Formula, Space group, Theory, Average volume per atom [Å3/atom]
TaVMn4, F-43m, DFT-r2SCAN, 14